DFT results

r²SCAN run on Ca2Ru3CoB4 (P-4m2) finished: D(E) averaged from about 0.4 eV below to about 0.4 eV above E_F = 0.423 states/eV per atom
r2SCAN+rVV10 run on CoPt4Ni3 (C2/m) finished: D(E) averaged from about 0.4 eV below to about 0.4 eV above E_F = 0.720 states/eV per atom, spin polarization P close to the Fermi level = -51.72 %, maximum local spin moment = 2.108 μ_B
r2SCAN+SOC run on La2Ir3NiP4 (P-4m2), neutral P vacancy (site 1 of 3), 40-atom supercell finished: D(E) averaged from about 0.4 eV below to about 0.4 eV above E_F = 0.542 states/eV per atom
r2SCAN+SOC run on ThPt2Si2 (Fmmm) finished: D(E) averaged from about 0.4 eV below to about 0.4 eV above E_F = 0.485 states/eV per atom, G_VRH = 47.72 GPa, Young's modulus (Voigt–Reuss–Hill average) = 130.9 GPa, ν_VRH = 0.372, longitudinal wave speed c_L in a polycrystal = 4.315 km/s, speed of sound (shear waves, polycrystal) = 1.948 km/s
optB86b-vdW run on Ir2AuTe4 (Fd-3m), neutral Ir vacancy, 56-atom cell finished: D(E) averaged from about 0.4 eV below to about 0.4 eV above E_F = 0.439 states/eV per atom
GGA-PBEsol run on Cu5AsSe6 (C2/m), neutral Se vacancy (site 2 of 2), 36-atom supercell finished: D(E) averaged from about 0.4 eV below to about 0.4 eV above E_F = 0.455 states/eV per atom
HSE run on Sr2Pd3ZnSi4 (C222), Cu substituting for Pd (4-fold site), 1 of 9 replaced finished: D(E) averaged from about 0.4 eV below to about 0.4 eV above E_F = 0.322 states/eV per atom
LAK run on BaPtGaSnGe (Aem2) finished: D(E) averaged from about 0.4 eV below to about 0.4 eV above E_F = 0.336 states/eV per atom
r2SCAN+rVV10 run on SrPt3P (Pm), neutral P vacancy, 30-atom cell finished: D(E) averaged from about 0.4 eV below to about 0.4 eV above E_F = 0.349 states/eV per atom
OFR2 run on Ta12Ir3Rh (Fm-3) finished: D(E) averaged from about 0.4 eV below to about 0.4 eV above E_F = 0.564 states/eV per atom
GGA-PBEsol run on TaNbMoAl9 (Fmm2), neutral Al vacancy (next to 8 Al, 2 Mo and 2 Ta), 36-atom cell finished: D(E) averaged from about 0.4 eV below to about 0.4 eV above E_F = 0.214 states/eV per atom
r²SCAN run on MnReAl (I4mm) finished: D(E) averaged from about 0.4 eV below to about 0.4 eV above E_F = 0.566 states/eV per atom, ΔH_mix relative to Mn2Al (I4/mmm) and Re2Al (I4/mmm) = -0.081 meV per atom